Simulation summary

Electrons in Li2CaHfF8 (I-4) was studied in r2SCAN + SOC (remark: The electrons are so heavy that they may hop rather than move in bands, which the calculation assumes), where its thermoelectric power at 600 K and a carrier density of 1e+18 cm⁻³ equals -821 uV/K, its thermoelectric power at 600 K and a carrier density of 1e+19 cm⁻³ equals -622 uV/K, its thermoelectric power at 600 K and a carrier density of 1e+20 cm⁻³ equals -424 uV/K and its thermoelectric power at 600 K and a carrier density of 1e+21 cm⁻³ equals -220 uV/K. CsBe2(BO3)F2 (R32) (at 300 K) was studied in r²SCAN, where its κ_lat (a axis) equals 4.3 W/(m K), its κph ∥ b equals 4.3 W/(m K) and its κL along c equals 1.4 W/(m K). Within r²SCAN, skutterudite LaFe4As12 (remark: has imaginary modes) is found to have a most negative vibrational frequency of the lattice of -117 1/cm and a phonon cutoff frequency of 304 1/cm. Sr3MgSi2O8 (C2/c) (at 600 K) was studied in r²SCAN, where its frequency below which phonons contribute 50% of κL in 100 nm grains equals 92 1/cm and its frequency below which phonons contribute 90% of κL in 100 nm grains equals 412 1/cm.